Simulation summary

Crystal	Space group	Case	Method	Remark	Average Fermi velocity [×10⁵ m/s]
C14 Laves phase Na$_2$Ba	P6$_3$/mmc	relaxed using the r2SCAN functional	r2SCAN with spin–orbit coupling	a lower, magnetic state may exist	3.73